DFT results

When the (100) surface plane of strontium nickel zinc fluoride (SrNi2ZnF8) (Cmmm, no. 65) (10.2 Å thick film) is calculated with HSEsol (remark: doubtful: it includes the strain energy of another functional's geometry), the surface energy is 0.6 J/m2.

We ran DFT-PBEsol on the (110) surface plane of Mg2PdAu8 intermetallic (C2/m, no. 12) (11.6 Å thick film) and found that its surface energy is 1.4 J/m2.

When the (100) surface of SrRuGe3 (I4mm) (8.9 Å film) is calculated with hybrid DFT (HSE06) (remark: doubtful: it includes the strain energy of another functional's geometry), the surface energy is 0.9 J/m2.

We ran r²SCAN+SOC on Al2GaB2N5(010) surface (Imm2, no. 44) (21.4 Å thick film) and found that its surface energy is 3.0 J/m2.

We ran PET-OMat-S+D3(BJ) (machine-learned potential) on the (100) surface plane of potassium gold bromide (KAuBr3) (C2/m, no. 12) (5.4 Å thick film) and found that its surface energy is 0.2 J/m2.

We ran DFT-PBEsol on the (001) surface plane of potassium hexabromoiridate (K2IrBr6) (C2/m, no. 12) (5.9 Å thick film) and found that its surface energy is 0.1 J/m2.

We ran DFT-PBEsol on the (001) surface plane of magnesium iron fluoride (MgFeF4) (C2/c, no. 15) (3.6 Å thick film) and found that its surface energy is 0.5 J/m2.

We ran MS-B86bl on the (100) surface plane of titanium niobium vanadium oxide (Ti2NbVO8) (Imm2, no. 44) (9.8 Å thick film) (remark: doubtful: it includes the strain energy of another functional's geometry) and found that its surface energy is 0.7 J/m2.

When the (100) surface plane of francium potassium niobium oxide (FrK2NbO4) (I-42m, no. 121) (9.7 Å thick film) is calculated with HISS (remark: doubtful: it includes the strain energy of another functional's geometry), the surface energy is 0.4 J/m2.

When the (10-10) surface plane of cobalt platinum fluoride (CoPtF6) (R-3, no. 148) (4.3 Å thick film) is calculated with DFT-PBEsol, the surface energy is 0.5 J/m2.

We ran DFT-PBEsol on the (010) surface of Ag2SnSe3 (Imm2) (18.9 Å film) and found that its surface energy is 0.2 J/m2.

When AgScSrSSe2(110) surface (Cmcm, no. 63) (7.7 Å thick film) is calculated with MS1 (remark: doubtful: it includes the strain energy of another functional's geometry), the surface energy is 0.5 J/m2.

When Zn5S2SeTe2(100) surface (I-4m2, no. 119) (4.0 Å thick film) is calculated with DFT-PBEsol, the surface energy is 0.3 J/m2.

When the (11-20) surface plane of cobalt palladium silicide (CoPdSi4) (R-3m, no. 166) (5.8 Å thick film) is calculated with MACE-MPA-0 (machine-learned potential) (remark: doubtful: the cell's symmetry or starting geometry may have kept it from a lower structure), the surface energy is 1.3 J/m2.

We ran DFT-PBEsol on the (11-20) surface plane of tantalum aluminum carbide (Ta2AlC) (R3m, no. 160) (4.6 Å thick film) and found that its surface energy is 3.0 J/m2.

We ran AM05 on the (100) surface of CuIn2AsSe2 (I-4m2) (8.4 Å film) (remark: doubtful: it includes the strain energy of another functional's geometry) and found that its surface energy is 0.4 J/m2.

When the (100) surface of Cd4SnSe5 (I4/mmm) (8.0 Å film) is calculated with PET-MAD-S 1.6 (machine-learned potential), the surface energy is 0.3 J/m2.

When the (110) surface plane of VMnAl2 intermetallic (F-43m, no. 216) (12.4 Å thick film) is calculated with DFT (r2SCAN) (remark: doubtful), the surface energy is 1.1 J/m2.

We ran DFT (r2SCAN) on the (101) surface plane of CuAl5 intermetallic (P4/mmm, no. 123) (8.2 Å thick film) and found that its surface energy is 1.1 J/m2.

We ran DFT (r2SCAN) on the (100) surface of Ca2Hf3O8 (C2/m) (15.7 Å film) and found that its surface energy is 0.8 J/m2.

When the (010) surface plane of VRh5 intermetallic (Cmmm, no. 65) (5.6 Å thick film) is calculated with SevenNet-l3i5 (machine-learned potential), the surface energy is 1.9 J/m2.

We ran mBEEF on the (100) surface plane of Pd4Au4Ag intermetallic (I4/mmm, no. 139) (16.9 Å thick film) (remark: doubtful: it includes the strain energy of another functional's geometry) and found that its surface energy is 1.2 J/m2.

We ran HSEsol on the (100) surface plane of Sr3Mg2Zn7 intermetallic (C2/m, no. 12) (14.0 Å thick film) (remark: doubtful: it includes the strain energy of another functional's geometry) and found that its surface energy is 0.7 J/m2.

When the (100) surface plane of dicopper tin trisulfide (Cu2SnS3) (Cmc2_1, no. 36) (17.0 Å thick film) is calculated with DFT-PBEsol, the surface energy is 0.3 J/m2.

When the (110) surface plane of Ir5Pt intermetallic (P4/mmm, no. 123) (5.8 Å thick film) is calculated with r²SCAN+SOC, the surface energy is 2.9 J/m2.

When Ni2Pd4Ge2Si(010) surface (Amm2, no. 38) (10.9 Å thick film) is calculated with PET-OMat-S (machine-learned potential), the surface energy is 1.4 J/m2.

We ran hybrid DFT (HSE06) on the (010) surface plane of Ag2Cu3In intermetallic (Cm, no. 8) (9.1 Å thick film) (remark: doubtful: it includes the strain energy of another functional's geometry) and found that its surface energy is 1.1 J/m2.

When the (010) surface plane of lanthanum aluminum silicide (La2AlSi) (Amm2, no. 38) (9.0 Å thick film) is calculated with hybrid DFT (HSE06) (remark: doubtful: it includes the strain energy of another functional's geometry), the surface energy is 1.2 J/m2.

We ran MS0 on tetragonal yttrium dicarbide(001) surface (15.4 Å thick film) (remark: doubtful: it includes the strain energy of another functional's geometry) and found that its surface energy is 1.1 J/m2.

When the (100) surface plane of yttrium manganese iron silicide (YMnFeSi2) (I-4m2, no. 119) (3.8 Å thick film) is calculated with PET-OMat-S (machine-learned potential), the surface energy is 1.9 J/m2.

When the (11-20) surface plane of strontium iron gold oxide (Sr2FeAuO6) (R-3, no. 148) (11.2 Å thick film) is calculated with MACE-MPA-0 (machine-learned potential) (remark: not the ground state), the surface energy is 0.8 J/m2.

When the (10-10) surface plane of Hf6PdGa2 intermetallic (P-62m, no. 189) (13.5 Å thick film) is calculated with r²SCAN+SOC (remark: doubtful: it includes the strain energy of another functional's geometry), the surface energy is 2.1 J/m2.